HSE06 run on α-Al2O3, defect pair of Zn on the Al site and an O vacancy, charge 0, spin 1/2, about C1 symmetry, nucleus: O with 4 Al at 1.85 to 2.01 Å, 4.01 Å from the atom with the most spin finished: smallest-magnitude principal value of the ¹⁷O hyperfine tensor = -22.4 MHz, principal component of A(¹⁷O) with the second-largest magnitude = -22.5 MHz, principal component of A(¹⁷O) with the largest absolute value = -36.1 MHz, core-polarisation term of the isotropic ¹⁷O HFCC = 3.12 MHz
HSE06 run on HfZrO4 in Pc, Ga on Hf's site next to N on O's site, polar orthorhombic phase, Hf and Zr in alternate (001) planes, charge -1, spin 1/2, on the O site with 2 Hf and 1 Zr at a mean 2.11 Å, about C1 symmetry, nucleus: O with 2 Hf at 2.03 to 2.16 Å and 1 Zr at 2.16 Å, 2.68 Å from the atom with the most spin (remark: this charge is never the stable one) finished: smallest-magnitude principal value of the ¹⁷O hyperfine tensor = -7.93 MHz, principal component of A(¹⁷O) with the second-largest magnitude = -8.03 MHz, principal component of A(¹⁷O) with the largest absolute value = -30.5 MHz, core-polarisation term of the isotropic ¹⁷O HFCC = 6.06 MHz
HSE06 run on m-HfO2, Rh on the Hf site, charge +2, spin 3/2, about C1 symmetry, nucleus: O with 1 Rh at 1.90 Å and 2 Hf at 2.13 Å, 1.9 Å from the atom with the most spin (remark: a lower, rearranged state exists) finished: smallest-magnitude principal value of the ¹⁷O hyperfine tensor = 2.25 MHz, principal component of A(¹⁷O) with the second-largest magnitude = 4.59 MHz, principal component of A(¹⁷O) with the largest absolute value = -20.1 MHz, core-polarisation term of the isotropic ¹⁷O HFCC = 5.25 MHz
HSE06 run on monoclinic ZrO2 in P21/c, F on O's site next to Nb on Zr's site, charge 0, spin 1, on the O site with 3 Zr at a mean 2.09 Å, about C1 symmetry, nucleus: O with 3 Zr at 2.14 to 2.24 Å and 1 Nb at 2.18 Å, 2.18 Å from the atom with the most spin finished: smallest-magnitude principal value of the ¹⁷O hyperfine tensor = 0.08 MHz, principal component of A(¹⁷O) with the second-largest magnitude = 1.55 MHz, principal component of A(¹⁷O) with the largest absolute value = 5.39 MHz, core-polarisation term of the isotropic ¹⁷O HFCC = 0.96 MHz